At the r2SCAN+rVV10 with PBEsol's Born charges and ε∞ level, anatase TiO2 with 1 La for Ti and 1 P for Ti in 8 formula units (lowest arrangement found, stress-free, space group P1, the ideal anatase cell's axes a ≤ b, single domain at 0 K and fixed strain) (remark: this method missed its lab check; the anatase cell is probably only metastable; the anatase cell is partly reconstructed) shows a b-axis relative permittivity between −1 and +1 MV/cm of 28.5, a polarisation response to a 1 MV/cm field along b, in the less polarisable sense of 2.35 μC cm⁻², a b-axis energy storage density (ESD) at 1 MV/cm in the stiffer sense of 1.17 J/cm³, a change in polarization on applying 1 MV/cm along the softer of the ±b directions of 2.51 μC cm⁻² and a charged energy density for a b-axis field of 1 MV/cm with the dielectrically softer polarity of 1.26 J/cm³.
According to DFT (LDA), perovskite-type CaTiO3 ((001) film at -2% biaxial strain, space group Pm, pseudocubic axes a ≤ b, single domain at 0 K and fixed strain) (remark: the same calculation in r2SCAN+rVV10 missed its lab check; seems to include a switch that may be irreversible; the cell is polar, so this may be a frozen ferroelectric's response; r2SCAN+rVV10 overestimates undoped CaTiO3's permittivity) has a large-signal out-of-plane permittivity over ±1 MV/cm of 253, an out-of-plane polarization change ΔP_⊥ under a field of 1 MV/cm applied in the stiffer sense of 7.59 μC cm⁻² and a dielectric energy storage density under 1 MV/cm perpendicular to the film for the stiffer field sign of 3.32 J/cm³.
According to r2SCAN+rVV10 with PBEsol's Born charges and ε∞, Al-doped rutile TiO2 with 2 Al replacing Ti and 1 O vacancy per 16 formula units (lowest arrangement found, stress-free, space group Fmm2, the ideal rutile cell's axes a ≤ b, single domain at 0 K and fixed strain) (remark: this method missed its lab check; functionals disagree on whether it's polar; the cell is polar, so this may be a frozen ferroelectric's response; undoped rutile TiO2 comes out much too soft) has a c-axis relative permittivity between −1 and +1 MV/cm of 218, a P_ind along c (E = 1 MV/cm) of 19.21 μC cm⁻² and a stored energy density at 1 MV/cm along the c axis of 6.53 J/cm³.
According to r2SCAN+rVV10 with PBEsol's Born charges and ε∞, TiO2 (anatase, 16 f.u. cell, 1 Te in place of Ti) (stress-free, space group C2, the ideal anatase cell's axes a ≤ b, single domain at 0 K and fixed strain) (remark: this method missed its lab check; functionals give different space groups; the gap is narrow, which makes responses unsure) has a b-axis relative permittivity between −1 and +1 MV/cm of 76.7, a polarisation response to a 1 MV/cm field along b, in the less polarisable sense of 6.68 μC cm⁻², a b-axis energy storage density (ESD) at 1 MV/cm in the stiffer sense of 3.31 J/cm³, a change in polarization on applying 1 MV/cm along the softer of the ±b directions of 6.73 μC cm⁻² and a charged energy density for a b-axis field of 1 MV/cm with the dielectrically softer polarity of 3.37 J/cm³.
At the r2SCAN+rVV10 with PBEsol's Born charges and ε∞ level, Y-doped rutile TiO2 with 2 Y replacing Ti and 1 O vacancy per 8 formula units (lowest-energy configuration found, (001) film under +2% biaxial strain, space group Imm2, ideal rutile axes with a ≤ b, single domain, 0 K, constant strain) (remark: this method missed its lab check; undoped rutile TiO2 comes out much too soft) shows a large-signal out-of-plane permittivity over ±1 MV/cm of 39.3, an induced out-of-plane polarisation at a field of 1 MV/cm of 3.39 μC cm⁻² and an out-of-plane energy storage density at 1 MV/cm of 1.69 J/cm³.
At the DFT-PBEsol level, perovskite-type SrZrO3 ((111) film at 0% biaxial strain, space group Pnma, pseudocubic axes a ≤ b ≤ c, single domain at 0 K and fixed strain) (remark: not checked against measurements) shows a large-signal out-of-plane permittivity over ±1 MV/cm of 38.8, an induced out-of-plane polarisation at a field of 1 MV/cm of 3.35 μC cm⁻² and an out-of-plane energy storage density at 1 MV/cm of 1.67 J/cm³.
According to DFT (LDA), perovskite SrZrO3 with 2 Ca for Sr in 8 formula units (one quasi-random cell, stress-free, space group P21/m, pseudocubic axes a ≤ b ≤ c, single domain at 0 K and fixed strain) (remark: not checked against measurements) has a dielectric constant along a between fields of ±1 MV/cm of 38.9, a ΔP_a at E = 1 MV/cm of 3.35 μC cm⁻² and an ESD at 1 MV/cm along a of 1.67 J/cm³.
At the DFT-PBEsol level, rutile TiO2 with 2 Y for Ti and 1 O vacancy in 8 formula units (lowest arrangement found, (101) film clamped to the lattice of RuO2, space group P1, the ideal rutile cell's axes, single domain at 0 K and fixed strain) (remark: the same calculation in r2SCAN+rVV10 missed its lab check; the rutile cell is partly reconstructed; the cell is polar, so this may be a frozen ferroelectric's response; undoped rutile TiO2 comes out much too soft) shows a large-signal out-of-plane permittivity over ±1 MV/cm of 48.9, an out-of-plane polarization change ΔP_⊥ under a field of 1 MV/cm applied in the stiffer sense of 4.18 μC cm⁻² and a dielectric energy storage density under 1 MV/cm perpendicular to the film for the stiffer field sign of 2.08 J/cm³.
According to DFT (LDA), Sc-doped anatase TiO2 with 2 Sc on the Ti sublattice and 2 H at interstitial sites per 8 f.u. (lowest-energy configuration in the search, zero-stress geometry, symmetry P-1, a ≤ b along the parent anatase axes, single-domain crystal at constant strain, 0 K) (remark: the same calculation in r2SCAN+rVV10 missed its lab check) has a dielectric constant along a between fields of ±1 MV/cm of 39.3, a ΔP_a at E = 1 MV/cm of 3.39 μC cm⁻² and an ESD at 1 MV/cm along a of 1.68 J/cm³.
At the DFT (LDA) level, Zr-substituted perovskite SrTiO3 (1 Zr on Ti sites per 4 formula units) ((111) film at -2% biaxial strain, space group P1, pseudocubic axes a ≤ b ≤ c, single domain at 0 K and fixed strain) (remark: the same calculation in r2SCAN+rVV10 missed its lab check; for one orientation of the dopants; seems to include a switch that may be irreversible; the cell is polar, so this may be a frozen ferroelectric's response; omits the quantum motion that keeps real SrTiO3 non-polar) shows a large-signal out-of-plane permittivity over ±1 MV/cm of 174, an out-of-plane polarization change ΔP_⊥ under a field of 1 MV/cm applied in the stiffer sense of 10.51 μC cm⁻² and a dielectric energy storage density under 1 MV/cm perpendicular to the film for the stiffer field sign of 4.28 J/cm³.
According to DFT-PBEsol, a rutile cell of 8 TiO2 formula units in which silicon replaces 1 of the titanium atoms ((110) thin film strained to match MoO2 in plane, Cm phase, a ≤ b in the ideal rutile setting, single-domain state at 0 K, clamped (constant strain)) (remark: the same calculation in r2SCAN+rVV10 missed its lab check; for one orientation of the dopants; the cell is polar, so this may be a frozen ferroelectric's response; undoped rutile TiO2 comes out much too soft) has a large-signal out-of-plane permittivity over ±1 MV/cm of 82.6, an induced out-of-plane polarisation at a field of 1 MV/cm of 7.23 μC cm⁻² and an out-of-plane energy storage density at 1 MV/cm of 3.54 J/cm³.
At the DFT (LDA) level, perovskite-type SrHfO3 co-doped on the O sublattice with 1 N and 1 F per 8 formula units (most stable configuration found, fully relaxed, P1 symmetry, pseudocubic a ≤ b ≤ c, clamped single-domain values at 0 K) (remark: not checked against measurements) shows a c-axis relative permittivity between −1 and +1 MV/cm of 27.0, a P_ind along c (E = 1 MV/cm) of 2.30 μC cm⁻² and a stored energy density at 1 MV/cm along the c axis of 1.15 J/cm³.